[HSE06 on r²SCAN+rVV10 geometries] free-standing Hf0.5Zr0.5O2 slab (parent phase: polar orthorhombic Pca21, orientation: (101), cation layers: 4), c as the polar axis, Hf layers alternating with Zr layers, 37 Å² surface cell with 3 H2O added to each side and 1 H⁺ removed from the positive side and placed on the negative side (remark: not checked against measurements; sensitive to the arrangement of H): vacuum level at the polarization's positive face minus that at its negative face = 1.24 eV, change in ionisation energy from the bare film (from the bulk band edge, mean of both faces) = -0.11 eV
[r²SCAN+rVV10] free-standing HfO2 slab (parent phase: polar orthorhombic Pca21, orientation: (111), cation layers: 5), polar axis [001], F-substituted surfaces, 2 O per 45 Å² on each face exchanged for 2 F apiece (remark: not checked against measurements; it may have no barrier to the lower form; only metastable): vacuum level at the polarization's positive face minus that at its negative face = -1.66 eV, change in ionisation energy from the bare film (from the bulk band edge, mean of both faces) = 1.67 eV
[HSE06 on r²SCAN+rVV10 geometries] a free-standing (001) film of 2 cation layers cut from polar orthorhombic (Pca21) ZrO2, polar axis c, with 2 H2O taken up on each face per 27 Å² cell, faces named by its polarization as cut (remark: not checked against measurements; the film left that phase as it relaxed, and what it became depends on the search; sensitive to the arrangement of H): vacuum level at the polarization's positive face minus that at its negative face = 0.00 eV